When ZrCo5 [P6/mmm, hexagonal] is calculated with DFT (PBEsol), the bulk modulus is 204 GPa. We ran SevenNet-0 (machine-learned potential) on NiAgCu6 [P2/m, monoclinic] and found that its bulk modulus is 135 GPa. When WS2 [Pa-3] is calculated with rev-vdW-DF2, the bulk modulus is 154 GPa. Experiment gives WS2 (P63/mmc) a bulk modulus of 61 GPa. When CrCu3 [I4/mmm, tetragonal] is calculated with DFT (r2SCAN), the bulk modulus is 139 GPa.